Computed values

amorphous InGaZnO4 of low density (5.53 g/cm³), O atom (bonded to 2 In and 1 Zn; 3.04 Å from the defect) at an O vacancy (charge +2; the missing O was bonded to 3 In and 1 Zn; nearest metals In at 2.2 Å, In at 2.4 Å, In at 2.8 Å, In at 3.3 Å and Zn at 3.5 Å)
functional: HSE06 on r²SCAN geometries
remark: such values missed their lab check; a learned potential made the glass; includes a lasting rearrangement of the glass
electric quadrupole coupling constant C_Q of the O-17 nucleus: 4.86 MHz